- layered hexagonal phase of AlN with a scandium cation fraction of 16.7%, constrained to stay flat, clamped to the wurtzite phase's (0001) plane at +1% biaxial strain, one quasi-random Al40Sc8N48 cell: r²SCAN (remark: the same calculation in HSE06 missed its lab check) calculated band gap (counting any defect levels) 2.40 eV
- anatase-type TiO2 containing 1 oxygen vacancy and 2 Ti-site Al for every 8 formula units, lowest arrangement found, (101) film at +2% biaxial strain, space group P-1: r2SCAN+rVV10 (remark: not checked against measurements; for one orientation of the dopants) calculated band gap 3.13 eV
- polar orthorhombic (Pca21) Hf0.5Zr0.5O2 with Ce on 6.25% of the cation sites, (111) film at -3% biaxial strain, one quasi-random Hf15Zr15Ce2O64 cell, lowest unconstrained path found for polarization reversal in 32 formula units: HSE06 on r2SCAN+rVV10 geometries calculated band gap (at the transition state) 3.99 eV
- ZrO2 (polar orthorhombic, Pca2_1) co-doped with Al on 12.5% and Ge on 6.25% of cation sites, with charge-compensating vacancies on 3.12% of the O sublattice, stress-free, one quasi-random Zr26Al4Ge2O62 cell: LDA (remark: not checked against measurements; the polar phase is strongly distorted) calculated band gap (counting any defect levels) 3.65 eV
- polar orthorhombic (Pca21) HfO2 with Ti on 6.25% of the cation sites, clamped to the polar phase's (111) plane at -1% biaxial strain, in its own lowest orientation, one quasi-random Hf30Ti2O64 cell: HSE06 on r2SCAN+rVV10 geometries (remark: not checked against measurements) calculated band gap (counting any defect levels) 4.71 eV
- polar orthorhombic (Pca21) HfO2 with Ba on 3.12% of the cation sites and compensating vacancies on 1.56% of the O sites, (111) film at -1% biaxial strain, one quasi-random Hf31BaO63 cell, uniform polarization reversal with the polar and spacer layers swapping roles: HSE06 on r2SCAN+rVV10 geometries (remark: the band's highest image may be no saddle) calculated band gap (at the transition state) 5.74 eV
- α-PbO2-type TiO2 with 2 B substituted for Ti and 1 O vacancy per 12 formula units, lowest arrangement found, stress-free, space group P1: HSE06 on r2SCAN+rVV10 geometries (remark: not checked against measurements; the α-PbO2-type cell's phonons weren't tested) calculated band gap 4.34 eV
- wurtzite ZnO with Mg on 50% of the cation sites, (0001) film at -3% biaxial strain, one quasi-random Zn24Mg24O48 cell: HSE06 on r2SCAN+rVV10 geometries (remark: this method missed its lab check) calculated band gap (counting any defect levels) 3.71 eV
- wurtzite GaN with Ca on 8.33% of the cation sites and Hf on 8.33% of the cation sites, (0001) film at -2% biaxial strain, one quasi-random Ga40Ca4Hf4N48 cell: r²SCAN (remark: the same calculation in HSE06 missed its lab check) calculated band gap (counting any defect levels) 2.15 eV
- orthorhombic antipolar ZrO2 (space group No. 61, Pbca) containing magnesium on 3.12% of its cation sites and charge-balancing oxygen vacancies on 1.56% of its O sites, clamped to the polar phase's (111) plane at 0% biaxial strain, in its own lowest orientation, one quasi-random Zr31MgO63 cell: HSE06 on r2SCAN+rVV10 geometries (remark: not checked against measurements) calculated band gap (counting any defect levels) 5.20 eV
- sphalerite-structure AlN:Er (41.7 at.% of cations), stress-free, one quasi-random Al28Er20N48 cell: GGA-PBEsol (remark: the same calculation in HSE06 missed its lab check; 4f levels left out) calculated band gap (counting any defect levels) 2.25 eV
- HfO2:Sc,W (6.25 and 3.12 cat%, respectively) in the monoclinic P21/c phase, stress-free, one quasi-random Hf29Sc2WO64 cell: r2SCAN+rVV10 (remark: not checked against measurements) calculated band gap (counting any defect levels) 2.77 eV
- rutile-type TiO2 with 2 Zr substituted for Ti per 8 formula units, one quasi-random cell, stress-free, space group P1: DD-PBE0 on r2SCAN+rVV10 geometries (remark: not checked against measurements) calculated band gap 3.48 eV
- polar orthorhombic (Pca21) ZrO2 with Ga on 6.25% of the cation sites and compensating vacancies on 1.56% of the O sites, (001) film at -2% biaxial strain, one quasi-random Zr30Ga2O63 cell: HSE06 on r2SCAN+rVV10 geometries (remark: not checked against measurements) calculated band gap (counting any defect levels) 5.25 eV
- layered hexagonal (held flat) GaN with Nd on 16.7% of the cation sites, stress-free, one quasi-random Ga40Nd8N48 cell: HSE06 on r2SCAN+rVV10 geometries (remark: this method missed its lab check; 4f levels left out) calculated band gap (counting any defect levels) 2.26 eV
- Cd-substituted polar orthorhombic HfO2 with Cd on 3.12% of cation sites and 1.56% of the O sites vacant to compensate it, stress-free, one quasi-random Hf31CdO63 cell, uniform polarization reversal through the tetragonal structure: HSE06 on r2SCAN+rVV10 geometries calculated band gap (at the transition state) 5.23 eV